rev-vdW-DF2 run on CH3CHCH adsorbed on Ir(100) (remark: this method missed its lab check; some starts fell apart, so it may be short-lived) finished: ΔEf [CH4(g)/H2(g) reference] = 1.50 eV
rev-vdW-DF2 run on Me-amd adsorbed on Ru(10-15) precovered with 11.8 O per nm², 1.35 nm² cell, Me-amd: N,N'-dimethylacetamidinate (remark: this method missed its lab check on clean surfaces; the search may have missed a lower arrangement of the layer) finished: formation energy relative to CH4(g), NH3(g) and H2(g) = 2.68 eV, adsorption energy penalty vs. the clean surface (positive = weaker binding) = 0.76 eV